DFT results

hydroxylated α-Al$_2$O$_3$(0001) surface (15.3 bridging OH nm⁻²), reaction O-AlEt2* + OH → O-AlEt(OH)* + Et (ligand's substitution by a radical; following O-H* + AlEt3 → O-AlEt2* + C2H6; the grafted Al is bonded to one O and one OH of the surface), periodic surface cell, 1.37 nm²
functional: r2SCAN+rVV10
Al–O distance for the bond formed in the reaction, in the product: 1.76 Å